compound	symmetry	case	functional	result
Ag2Se	Cmce	-	SevenNet-0 (machine-learned potential)	bulk elastic modulus 55 GPa
Ba2HfZrO6	Fm-3m	+1% equibiaxial strain in (001)	HSE06@PBE	computed E_gap 5.11 eV
LaTiO2S	P4/mmm	under 4 GPa pressure	DFT-PBE	unit cell dimension a 3.971 Å; c-axis lattice parameter 4.727 Å; crystal density 5.588 g cm⁻³; avg. NN distance rNN 2.226 Å; shortest bond length from Ti to its first coordination sphere 1.985 Å; maximum first-shell Ti–neighbour separation r_max 1.985 Å
CdS	P-6m2	-	optB88-vdW	energy difference ΔE with respect to the wurtzite phase 261.1 meV per atom